Computed values

Calculations on the homogeneous gas reaction SiH(CH3)3 + SiF2 → CH3Si(CH3)2SiHF2 (bond insertion) with ωB97X-D3(BJ) yield a Hirshfeld charge on the less positive Si at the reaction site in the product of 0.30 e and a Hirshfeld charge on the more positive Si at the reaction site in the product of 0.39 e.